Simulation summary

- VRu2O6 [P42/mnm]: PET-OMat-S (machine-learned potential) (remark: doubtful: it relaxed to a cell whose proportions differ from the given one's by over 8%) softest optical mode frequency at q = 0 (negative if unstable) 141.3 cm-1
- TaS2, sheet, +2.4% uniaxial strain in its plane, at right angles to a shortest lattice vector: GGA-PBEsol work function 5.97 eV
- P2Se3 [P-3m1]: r²SCAN (remark: doubtful: the gap is so narrow that the bands may be inverted) electron effective mass 0.10 m0
- ZrHfSeS5 [Pm]: DD-r2SCANH calculated band gap 1.97 eV